According to HSEsol, Rb$_{8}$KNa$_{15}$Sb$_{8}$Se$_{32}$ (I-4) has a net magnetic moment μ of 0.00 μB per atom. At the r2SCAN+rVV10 level, Cu$_{2}$ZnSnTeSe$_{3}$ (P1) shows a net magnetic moment μ of 0.00 μB per atom. At the r2SCAN+rVV10 level, Nb$_{3}$O (R-3c) shows a net magnetic moment μ of 0.00 μB per atom. According to r2SCAN+rVV10, La$_{4}$Ni$_{3}$Sn$_{8}$ (Pmm2) has a net magnetic moment μ of 0.00 μB per atom.